First-principles data

Within r2SCAN+SOC, a neutral Zn-site vacancy in ordered Hf0.5Ti0.5Zn in Fm-3m (vs. pure elements, 32 atoms/cell) is found to have a defect formation energy of 2.0 eV.